NaAgCrO4 [I-4] / PET-MAD-S 1.6 (machine-learned potential) / bulk modulus K: 37 GPa
MoPt5 [P-62m] / EAM (force field) / C44: 31.91 GPa / Poisson's ratio (Voigt–Reuss–Hill average): 0.404 / longitudinal sound velocity v_l (polycrystalline): 3.986 km/s / isotropic aggregate V_S: 1.603 km/s / θ_D from elastic constants: 217.4 K